Relaxed structures from a DFT study of N on Si's site near the interface of pseudomorphic Si0.75Ge0.25 on Si(001)

They can include metastable forms and reference structures, such as a clean host or a free molecule. Learned potentials proposed many of the starting structures, and made any amorphous part.

A periodic cell (Ge30NSi209, charge +1), relaxed in r2SCAN:
240
Lattice="12.174 0 0 0 12.174 0 0 0 32.9198" pbc="T T T"
Si 7.911 0.598 0.688
Si 11.559 1.851 0.692
Si 3.033 3.032 0.71
Si 6.677 4.286 0.692
Ge 10.339 5.472 0.716
Si 1.827 6.682 0.709
Si 5.468 7.925 0.706
Ge 9.118 9.131 0.713
Ge 0.626 10.307 0.691
Si 4.267 11.564 0.714
Ge 0.012 0.024 2.09
Si 3.659 1.215 2.082
Ge 7.309 2.442 2.087
Si 10.968 3.631 2.11
Si 2.408 4.849 2.066
Si 6.106 6.109 2.061
Si 9.749 7.307 2.123
Si 1.23 8.479 2.111
Si 4.858 9.738 2.091
Si 8.471 10.976 2.09
Ge 4.253 5.492 3.447
Si 7.914 6.706 3.448
Si 1.868 0.604 3.472
Si 5.472 1.793 3.469
Si 9.164 3.025 3.484
Si 0.607 4.269 3.467
Si 11.583 7.889 3.482
Si 3.044 9.13 3.473
Si 6.673 10.347 3.47
Ge 10.309 11.562 3.501
Si 7.3 8.512 4.807
Si 10.977 9.705 4.837
Si 2.472 10.968 4.834
Si 9.726 1.238 4.901
Ge 1.219 2.428 4.876
Ge 4.877 3.622 4.888
Ge 8.537 4.873 4.865
Si 0.009 6.072 4.865
Si 3.619 7.314 4.853
Si 6.094 12.173 4.851
Si 7.897 0.634 6.239
Si 1.831 6.672 6.237
Ge 5.488 7.872 6.226
Ge 9.144 9.078 6.22
Ge 0.628 10.357 6.232
Si 4.271 11.604 6.215
Si 11.546 1.816 6.277
Si 3.042 3.037 6.297
Si 6.717 4.244 6.28
Si 10.39 5.458 6.264
Si 3.67 1.212 7.638
Si 7.317 2.432 7.642
Si 10.974 3.64 7.648
Si 2.439 4.866 7.638
Si 9.731 7.243 7.633
Si 1.219 8.49 7.595
Ge 4.896 9.777 7.62
Ge 8.552 10.975 7.638
Si 0.01 0.018 7.653
Si 6.089 6.04 7.652
Si 1.844 0.614 9.005
Si 5.493 1.835 9.005
Si 9.151 3.018 9.012
Si 0.628 4.252 9.019
Si 4.269 5.421 9.016
Si 7.92 6.641 8.999
Ge 11.568 7.904 9.016
Ge 3.019 9.13 9.015
Si 6.729 10.344 9.027
Si 10.397 11.572 9.048
Ge 6.14 0.012 10.412
Si 9.761 1.213 10.402
Si 1.264 2.434 10.379
Si 4.87 3.615 10.414
Si 8.519 4.832 10.369
Si 0.043 6.066 10.399
Ge 3.671 7.256 10.425
Ge 7.335 8.496 10.409
Si 10.971 9.749 10.428
Si 2.389 10.971 10.39
Si 6.719 4.228 11.748
Si 7.991 0.607 11.82
Ge 11.617 1.803 11.796
Si 3.045 3.005 11.799
Ge 10.35 5.5 11.765
Si 1.823 6.66 11.812
Si 5.51 7.861 11.813
Si 9.17 9.145 11.812
Si 0.623 10.325 11.791
Ge 4.232 11.558 11.782
Si 7.347 2.439 13.141
Si 6.144 6.036 13.14
Si 3.596 1.181 13.208
Ge 11.001 3.683 13.237
Si 2.463 4.842 13.158
Si 9.746 7.329 13.182
Si 1.254 8.51 13.153
Ge 4.875 9.698 13.208
Si 8.572 10.95 13.199
Si 0.017 12.113 13.19
Ge 5.496 1.796 14.525
Si 4.322 5.413 14.477
Si 7.935 6.686 14.529
Si 1.802 0.481 14.6
Si 9.116 3.072 14.557
Si 0.702 4.298 14.605
Ge 11.6 7.941 14.582
Si 3.026 9.068 14.595
Si 6.742 10.344 14.551
Si 10.401 11.528 14.589
Si 3.763 7.219 15.841
Ge 9.716 1.214 15.926
Ge 1.237 2.389 15.927
Si 4.911 3.65 15.913
Si 8.564 4.901 15.927
Si 7.337 8.517 15.887
Si 6.078 12.125 15.928
Si 10.997 9.746 16.035
Si 2.353 10.82 16.044
Ge 0.156 6.151 16.072
Si 5.523 7.895 17.227
Si 7.862 0.589 17.305
Si 11.547 1.848 17.316
Si 3.118 2.968 17.27
Si 6.73 4.274 17.273
Si 10.385 5.514 17.316
Si 9.109 9.143 17.276
Si 4.232 11.504 17.259
Si 2.153 6.676 17.417
Si 0.566 10.233 17.602
Si 3.663 1.159 18.638
Si 7.295 2.442 18.64
Si 2.538 4.753 18.648
Si 6.13 6.105 18.633
Si 9.824 7.382 18.64
Si 4.618 9.623 18.585
Si 12.093 0.033 18.69
Si 10.957 3.679 18.664
Si 8.399 10.926 18.656
N 0.857 9.076 18.974
Si 2.527 8.404 19.121
Si 11.719 8.199 19.869
Si 1.795 0.63 19.988
Si 5.47 1.818 19.997
Si 9.117 3.068 20.005
Si 0.639 4.303 19.975
Si 4.311 5.449 20.009
Si 7.965 6.741 19.99
Si 6.509 10.285 19.973
Si 10.24 11.594 20.022
Si 0.034 6.232 21.227
Si 3.46 7.353 21.163
Si 8.512 4.904 21.347
Si 7.246 8.53 21.34
Si 6.058 12.161 21.345
Si 9.692 1.252 21.376
Si 1.202 2.483 21.371
Si 4.888 3.643 21.377
Si 10.892 9.796 21.377
Si 2.356 11.089 21.449
Si 10.372 5.559 22.625
Si 5.343 7.948 22.587
Si 7.876 0.615 22.72
Si 11.547 1.847 22.708
Si 3.04 3.061 22.716
Si 6.698 4.28 22.722
Si 1.796 6.71 22.686
Si 9.07 9.145 22.712
Si 0.563 10.354 22.728
Si 4.248 11.569 22.718
Si 10.954 3.718 24.026
Si 6.005 6.133 24.004
Si 12.153 0.042 24.093
Si 3.619 1.242 24.084
Si 7.287 2.451 24.079
Si 2.413 4.896 24.064
Si 9.712 7.322 24.051
Si 1.192 8.528 24.073
Si 4.836 9.733 24.057
Si 8.492 10.973 24.082
Si 1.81 0.619 25.449
Si 5.466 1.833 25.436
Si 9.131 3.073 25.405
Si 0.592 4.279 25.422
Si 4.238 5.495 25.422
Si 7.86 6.714 25.38
Si 11.536 7.923 25.427
Si 3.019 9.139 25.432
Si 6.667 10.345 25.427
Si 10.324 11.575 25.44
Si 6.065 0.002 26.792
Si 9.731 1.25 26.787
Si 1.197 2.459 26.799
Si 4.843 3.666 26.786
Si 8.482 4.89 26.763
Si 12.15 6.1 26.793
Si 3.631 7.315 26.793
Si 7.288 8.524 26.783
Si 10.941 9.749 26.799
Si 2.42 10.964 26.802
Si 7.9 0.619 28.145
Si 6.678 4.261 28.147
Si 10.314 5.486 28.139
Si 5.466 7.914 28.148
Si 11.553 1.838 28.162
Si 3.03 3.056 28.158
Si 1.809 6.704 28.155
Si 9.113 9.135 28.153
Si 0.596 10.354 28.16
Si 4.247 11.571 28.164
Si 12.167 0.009 29.521
Si 3.64 1.229 29.524
Si 7.286 2.438 29.517
Si 10.934 3.667 29.52
Si 2.421 4.882 29.521
Si 6.065 6.087 29.513
Si 9.72 7.307 29.514
Si 1.209 8.53 29.523
Si 4.864 9.739 29.514
Si 8.511 10.969 29.514
Si 1.82 0.613 30.889
Si 5.465 1.831 30.893
Si 9.113 3.042 30.884
Si 0.599 4.269 30.881
Si 4.247 5.482 30.891
Si 7.893 6.696 30.874
Si 11.553 7.908 30.872
Si 3.047 9.127 30.883
Si 6.686 10.354 30.878
Si 10.342 11.574 30.878
Si 1.21 2.442 32.25
Si 8.488 4.868 32.236
Si 0.011 6.099 32.244
Si 7.27 8.518 32.236
Si 10.946 9.737 32.218
Si 2.467 10.963 32.238
Si 6.081 0 32.254
Si 9.734 1.22 32.255
Si 4.851 3.656 32.261
Si 3.645 7.306 32.264

A periodic cell (Ge30NSi209, charge +1), relaxed in HSE06:
240
Lattice="12.174 0 0 0 12.174 0 0 0 32.9198" pbc="T T T"
Si 7.915 0.599 0.681
Si 11.565 1.855 0.684
Si 3.038 3.032 0.703
Si 6.68 4.289 0.683
Ge 10.344 5.474 0.71
Si 1.831 6.684 0.703
Si 5.471 7.928 0.7
Ge 9.12 9.134 0.708
Ge 0.63 10.308 0.684
Si 4.271 11.567 0.71
Ge 0.013 0.026 2.086
Si 3.66 1.217 2.078
Ge 7.311 2.445 2.081
Si 10.971 3.631 2.104
Si 2.407 4.85 2.058
Si 6.109 6.112 2.052
Si 9.753 7.309 2.12
Si 1.232 8.478 2.107
Si 4.857 9.74 2.086
Si 8.469 10.98 2.087
Ge 4.25 5.497 3.439
Si 7.913 6.712 3.441
Si 1.865 0.612 3.47
Si 5.469 1.797 3.464
Si 9.165 3.03 3.48
Si 0.605 4.276 3.462
Si 11.583 7.894 3.48
Si 3.041 9.137 3.469
Si 6.668 10.354 3.466
Ge 10.304 11.57 3.5
Si 6.088 0.005 4.847
Si 3.611 7.319 4.847
Si 7.295 8.517 4.798
Si 10.974 9.71 4.835
Si 2.468 10.977 4.83
Si 9.719 1.246 4.904
Ge 1.21 2.436 4.88
Ge 4.87 3.626 4.886
Ge 8.534 4.879 4.862
Si 0.006 6.076 4.864
Si 7.885 0.645 6.237
Si 1.823 6.681 6.235
Ge 5.479 7.88 6.218
Ge 9.136 9.083 6.216
Ge 0.621 10.372 6.233
Si 4.261 11.62 6.212
Si 11.531 1.829 6.287
Si 3.033 3.048 6.3
Si 6.709 4.252 6.278
Si 10.385 5.464 6.265
Si 3.661 1.226 7.642
Si 7.303 2.441 7.642
Si 2.427 4.876 7.64
Si 6.076 6.046 7.646
Si 9.72 7.247 7.633
Si 1.208 8.499 7.592
Ge 4.883 9.788 7.611
Ge 8.544 10.983 7.634
Si 0.001 0.033 7.66
Si 10.954 3.652 7.663
Si 1.834 0.635 9.011
Si 5.482 1.853 9.011
Si 9.12 3.033 9.027
Si 0.614 4.265 9.023
Si 4.257 5.433 9.015
Si 7.903 6.646 8.993
Ge 11.555 7.918 9.017
Ge 3.005 9.144 9.013
Si 6.712 10.357 9.02
Si 10.382 11.588 9.051
Ge 6.133 0.025 10.411
Si 9.741 1.224 10.408
Si 1.255 2.455 10.39
Si 4.856 3.634 10.422
Si 8.468 4.846 10.386
Si 0.024 6.078 10.402
Ge 3.655 7.266 10.425
Ge 7.315 8.503 10.396
Si 10.956 9.766 10.43
Si 2.377 10.988 10.39
Si 7.973 0.621 11.834
Ge 11.601 1.816 11.798
Si 3.034 3.038 11.812
Si 6.666 4.264 11.796
Ge 10.316 5.509 11.752
Si 1.806 6.672 11.814
Si 5.495 7.87 11.814
Si 9.139 9.165 11.798
Si 0.61 10.345 11.79
Ge 4.221 11.581 11.781
Si 1.24 8.526 13.145
Si 3.595 1.21 13.205
Si 7.322 2.455 13.15
Ge 10.968 3.695 13.234
Si 2.442 4.87 13.184
Si 6.059 6.075 13.21
Si 9.684 7.336 13.151
Ge 4.888 9.715 13.195
Si 8.566 10.958 13.208
Si 0.016 12.129 13.197
Ge 5.47 1.84 14.548
Si 7.898 6.697 14.542
Ge 11.544 7.939 14.517
Si 1.805 0.531 14.595
Si 9.095 3.067 14.562
Si 0.67 4.298 14.597
Si 4.21 5.507 14.6
Si 3.025 9.113 14.565
Si 6.737 10.363 14.566
Si 10.406 11.526 14.593
Ge 9.721 1.206 15.931
Ge 1.23 2.417 15.946
Si 4.865 3.698 15.944
Si 8.51 4.884 15.919
Si 7.312 8.523 15.905
Si 6.083 12.158 15.933
Ge 0.033 6.146 16.018
Si 3.599 7.357 15.999
Si 11.002 9.706 16.015
Si 2.416 10.868 15.995
Si 7.874 0.588 17.315
Si 11.579 1.749 17.324
Si 3.051 3.132 17.311
Si 6.699 4.283 17.29
Si 10.334 5.426 17.302
Si 5.486 7.935 17.269
Si 9.124 9.112 17.283
Si 4.242 11.591 17.278
Si 1.769 6.97 17.512
Si 0.693 10.089 17.485
Si 3.634 1.26 18.647
Si 7.295 2.441 18.646
Si 6.133 6.124 18.642
Si 9.85 7.316 18.617
Si 4.757 9.723 18.612
Si 10.973 3.603 18.666
Si 2.43 4.983 18.692
N 1.225 8.528 18.654
Si 8.466 10.919 18.651
Si 0.011 12.06 18.686
Si 11.834 7.998 19.805
Si 2.779 9.048 19.809
Si 1.813 0.617 20.005
Si 5.472 1.828 20.005
Si 9.127 3.036 20.007
Si 0.623 4.259 20.009
Si 4.304 5.491 20.012
Si 7.988 6.724 20
Si 6.612 10.317 20.003
Si 10.306 11.55 20.006
Si 8.533 4.878 21.35
Si 0.062 6.144 21.285
Si 3.581 7.321 21.285
Si 7.301 8.52 21.349
Si 11.027 9.723 21.283
Si 2.376 10.905 21.284
Si 9.728 1.213 21.364
Si 1.216 2.436 21.37
Si 4.876 3.652 21.365
Si 6.073 12.165 21.351
Si 7.904 0.598 22.712
Si 11.558 1.831 22.715
Si 3.046 3.04 22.718
Si 6.704 4.266 22.712
Si 10.373 5.531 22.659
Si 1.833 6.692 22.721
Si 5.437 7.934 22.663
Si 9.168 9.107 22.661
Si 0.601 10.355 22.718
Si 4.234 11.514 22.662
Si 3.637 1.184 24.04
Si 10.969 3.688 24.039
Si 6.055 6.099 24.039
Si 8.553 10.941 24.041
Si 12.17 0.009 24.078
Si 7.305 2.432 24.067
Si 2.435 4.863 24.079
Si 9.742 7.309 24.061
Si 1.216 8.524 24.071
Si 4.866 9.734 24.061
Si 1.826 0.608 25.432
Si 5.47 1.805 25.407
Si 9.137 3.061 25.408
Si 0.605 4.266 25.433
Si 4.259 5.476 25.43
Si 7.896 6.703 25.402
Si 11.563 7.917 25.432
Si 3.044 9.13 25.43
Si 6.712 10.336 25.404
Si 10.348 11.567 25.433
Si 9.744 1.233 26.782
Si 1.217 2.438 26.791
Si 4.865 3.636 26.775
Si 8.508 4.875 26.773
Si 12.169 6.091 26.795
Si 3.65 7.303 26.79
Si 7.306 8.52 26.782
Si 10.958 9.742 26.796
Si 2.438 10.957 26.792
Si 6.096 12.164 26.773
Si 7.913 0.614 28.14
Si 6.688 4.251 28.141
Si 10.334 5.478 28.145
Si 5.48 7.91 28.144
Si 4.269 11.563 28.147
Si 11.567 1.83 28.154
Si 3.045 3.045 28.151
Si 1.825 6.699 28.155
Si 9.129 9.132 28.151
Si 0.613 10.349 28.155
Si 0.006 0.003 29.514
Si 3.657 1.219 29.513
Si 7.299 2.431 29.513
Si 10.952 3.656 29.518
Si 2.437 4.872 29.514
Si 6.077 6.079 29.506
Si 9.731 7.301 29.51
Si 1.222 8.525 29.518
Si 4.875 9.734 29.507
Si 8.522 10.964 29.51
Si 1.832 0.609 30.879
Si 5.475 1.828 30.887
Si 9.123 3.039 30.878
Si 0.613 4.266 30.876
Si 4.256 5.481 30.885
Si 7.9 6.694 30.868
Si 11.562 7.907 30.865
Si 3.057 9.126 30.877
Si 6.694 10.353 30.873
Si 10.352 11.574 30.872
Si 9.743 1.218 32.249
Si 1.221 2.438 32.242
Si 8.494 4.866 32.227
Si 0.02 6.097 32.236
Si 7.274 8.515 32.229
Si 10.952 9.735 32.21
Si 2.477 10.961 32.231
Si 6.087 12.172 32.248
Si 4.857 3.654 32.254
Si 3.652 7.305 32.258

A periodic cell (Ge30NSi209, charge +1), relaxed in HSE06:
240
Lattice="12.174 0 0 0 12.174 0 0 0 32.9198" pbc="T T T"
Si 7.916 0.594 0.682
Si 11.567 1.849 0.686
Si 3.039 3.027 0.705
Si 6.681 4.284 0.684
Ge 10.344 5.469 0.71
Si 1.831 6.679 0.703
Si 5.471 7.923 0.701
Ge 9.12 9.129 0.709
Ge 0.631 10.303 0.686
Si 4.272 11.562 0.711
Ge 0.014 0.022 2.086
Si 3.66 1.213 2.079
Ge 7.311 2.441 2.08
Si 10.971 3.628 2.103
Si 2.406 4.846 2.057
Si 6.109 6.108 2.051
Si 9.753 7.306 2.119
Si 1.232 8.475 2.107
Si 4.858 9.736 2.086
Si 8.47 10.976 2.086
Ge 4.248 5.499 3.436
Si 7.911 6.713 3.438
Si 1.864 0.613 3.469
Si 5.468 1.798 3.462
Si 9.164 3.03 3.479
Si 0.602 4.277 3.46
Si 11.581 7.895 3.478
Si 3.04 9.139 3.467
Si 6.668 10.355 3.463
Ge 10.303 11.571 3.5
Si 6.087 0.007 4.844
Si 3.61 7.322 4.842
Si 7.296 8.52 4.794
Si 10.974 9.712 4.833
Si 2.468 10.979 4.828
Si 9.717 1.248 4.902
Ge 1.205 2.439 4.875
Ge 4.867 3.629 4.88
Ge 8.532 4.881 4.858
Si 0.003 6.08 4.86
Si 7.882 0.651 6.234
Si 1.82 6.69 6.228
Ge 5.478 7.888 6.21
Ge 9.134 9.088 6.213
Ge 0.618 10.379 6.23
Si 4.259 11.627 6.208
Si 11.527 1.837 6.284
Si 3.027 3.057 6.292
Si 6.704 4.259 6.271
Si 10.381 5.472 6.26
Si 3.653 1.237 7.631
Si 7.297 2.449 7.634
Si 2.424 4.888 7.63
Si 6.076 6.058 7.637
Si 9.717 7.254 7.63
Si 1.206 8.507 7.588
Ge 4.882 9.795 7.605
Ge 8.541 10.989 7.629
Si 12.172 0.042 7.656
Si 10.948 3.663 7.656
Si 1.831 0.649 9.005
Si 5.469 1.871 8.997
Si 9.11 3.051 9.018
Si 0.609 4.284 9.01
Si 4.254 5.454 8.999
Si 7.898 6.656 8.99
Ge 11.551 7.929 9.011
Ge 3.003 9.157 9.006
Si 6.709 10.364 9.015
Si 10.377 11.6 9.045
Ge 6.114 0.038 10.39
Si 9.731 1.243 10.394
Si 1.254 2.478 10.374
Si 4.856 3.662 10.403
Si 8.463 4.859 10.387
Si 0.021 6.091 10.398
Ge 3.653 7.282 10.418
Ge 7.309 8.51 10.395
Si 10.948 9.778 10.422
Si 2.375 11.002 10.382
Ge 10.313 5.525 11.75
Si 7.947 0.652 11.802
Ge 11.591 1.855 11.774
Si 3.033 3.084 11.786
Si 6.654 4.287 11.795
Si 1.803 6.689 11.806
Si 5.489 7.881 11.815
Si 9.135 9.174 11.793
Si 0.604 10.361 11.775
Ge 4.216 11.589 11.779
Si 7.31 2.473 13.142
Si 1.233 8.545 13.133
Si 3.616 1.261 13.157
Ge 10.971 3.719 13.239
Si 2.442 4.898 13.185
Si 6.047 6.091 13.22
Si 9.684 7.347 13.158
Ge 4.876 9.72 13.205
Si 8.514 10.983 13.16
Si 0.005 12.162 13.157
Si 1.8 0.634 14.511
Si 9.081 3.1 14.548
Si 7.893 6.713 14.545
Ge 11.557 7.946 14.518
Si 10.344 11.611 14.505
Ge 5.467 1.854 14.551
Si 0.667 4.355 14.605
Si 4.198 5.535 14.62
Si 3.008 9.106 14.571
Si 6.729 10.369 14.572
Ge 9.69 1.24 15.92
Ge 1.233 2.462 15.936
Si 4.864 3.709 15.947
Si 8.505 4.902 15.924
Si 7.313 8.529 15.918
Si 10.885 9.769 15.894
Si 2.465 10.979 15.877
Si 6.07 12.161 15.938
Ge 0.059 6.184 16.07
Si 3.57 7.363 16.051
Si 0.498 10.653 17.07
Si 7.862 0.593 17.319
Si 11.544 1.854 17.288
Si 3.07 3.097 17.321
Si 6.7 4.284 17.296
Si 10.327 5.462 17.3
Si 5.489 7.925 17.279
Si 9.124 9.123 17.304
Si 4.239 11.568 17.299
Si 1.791 6.923 17.637
Si 9.903 7.336 18.642
Si 4.718 9.677 18.636
Si 12.131 0.034 18.699
Si 3.645 1.235 18.653
Si 7.295 2.441 18.654
Si 10.962 3.657 18.683
Si 2.46 4.913 18.705
Si 6.145 6.117 18.658
Si 8.448 10.923 18.658
N 1.341 8.194 18.906
Si 11.934 7.908 19.848
Si 2.766 8.915 19.856
Si 1.831 0.583 20.012
Si 5.48 1.807 20.017
Si 9.131 3.024 20.017
Si 0.64 4.23 20.033
Si 4.322 5.463 20.035
Si 8.017 6.719 19.999
Si 6.594 10.293 20.004
Si 10.299 11.521 20.011
Si 0.052 6.085 21.346
Si 3.635 7.28 21.348
Si 11.069 9.676 21.265
Si 2.374 10.837 21.269
Si 9.734 1.19 21.372
Si 1.223 2.397 21.385
Si 4.889 3.625 21.383
Si 8.541 4.865 21.362
Si 7.315 8.503 21.356
Si 6.074 12.139 21.359
Si 9.196 9.089 22.649
Si 7.908 0.572 22.719
Si 11.563 1.8 22.73
Si 3.053 3.014 22.73
Si 6.717 4.243 22.726
Si 10.374 5.483 22.699
Si 1.85 6.655 22.744
Si 5.477 7.898 22.701
Si 0.608 10.332 22.727
Si 4.225 11.482 22.654
Si 3.642 1.152 24.043
Si 8.567 10.914 24.042
Si 7.315 2.407 24.077
Si 10.97 3.647 24.068
Si 2.445 4.832 24.101
Si 6.081 6.069 24.069
Si 9.752 7.29 24.067
Si 1.226 8.497 24.078
Si 4.875 9.712 24.067
Si 0.003 12.155 24.091
Si 1.832 0.586 25.441
Si 5.475 1.781 25.41
Si 9.141 3.028 25.43
Si 0.612 4.239 25.449
Si 4.271 5.452 25.446
Si 7.916 6.682 25.422
Si 11.571 7.896 25.439
Si 3.052 9.11 25.436
Si 6.722 10.318 25.405
Si 10.354 11.544 25.443
Si 9.748 1.204 26.798
Si 1.224 2.414 26.804
Si 4.874 3.612 26.785
Si 8.521 4.852 26.788
Si 0.001 6.07 26.803
Si 3.657 7.283 26.797
Si 7.312 8.503 26.789
Si 10.964 9.72 26.803
Si 2.444 10.936 26.799
Si 6.105 12.144 26.778
Si 6.695 4.234 28.149
Si 7.916 0.595 28.152
Si 11.572 1.81 28.165
Si 3.052 3.027 28.159
Si 10.344 5.46 28.157
Si 1.831 6.683 28.16
Si 5.485 7.895 28.15
Si 9.133 9.117 28.158
Si 0.618 10.333 28.16
Si 4.275 11.547 28.151
Si 3.663 1.202 29.519
Si 7.304 2.416 29.521
Si 10.959 3.639 29.526
Si 2.442 4.857 29.518
Si 6.081 6.064 29.51
Si 9.735 7.286 29.516
Si 1.226 8.51 29.523
Si 4.879 9.72 29.512
Si 8.526 10.947 29.519
Si 0.011 12.159 29.522
Si 1.836 0.597 30.883
Si 5.479 1.817 30.892
Si 9.127 3.027 30.883
Si 0.619 4.254 30.881
Si 4.26 5.47 30.889
Si 7.902 6.683 30.872
Si 11.565 7.896 30.869
Si 3.059 9.115 30.88
Si 6.695 10.34 30.878
Si 10.354 11.562 30.877
Si 1.224 2.428 32.245
Si 8.496 4.856 32.23
Si 0.022 6.088 32.238
Si 7.276 8.505 32.232
Si 10.955 9.725 32.214
Si 2.479 10.951 32.234
Si 9.746 1.208 32.252
Si 4.859 3.645 32.256
Si 3.653 7.295 32.26
Si 6.09 12.162 32.252
